Computed values

Within DFT-HSE06, cadmium substituting for aluminum (Cd<sub>Al</sub>) in Co<sub>2</sub>AlSi<sub>2</sub> (cobalt aluminum silicide) (space group P-3m1) (substituted fraction x = 1/9) is found to have an average DOS within approximately ±0.4 eV of the Fermi level of 0.251 states/eV per atom.
Iodine substituting for selenium (I<sub>Se</sub>) (site 4 of 7) in Hf<sub>3</sub>Ta<sub>2</sub>S<sub>3</sub>Se<sub>7</sub> (space group P3m1) (substituted fraction x = 1/21) was studied in HSE06+D3(BJ), where its average DOS within approximately ±0.4 eV of the Fermi level equals 0.292 states/eV per atom.
Indium substituting for zinc (In<sub>Zn</sub>) in YSc<sub>2</sub>Pd<sub>4</sub>Zn intermetallic (space group R-3m) (substituted fraction x = 1/4) was studied in DFT-PBEsol, where its average DOS within approximately ±0.4 eV of the Fermi level equals 0.622 states/eV per atom.
Within DFT-r2SCAN, a neutral indium-on-gold antisite (In<sub>Au</sub>) (site 2 of 3) in Au<sub>5</sub>In intermetallic (space group P2/m) (simulation box of 36 atoms) is found to have an average DOS within approximately ±0.4 eV of the Fermi level of 0.280 states/eV per atom.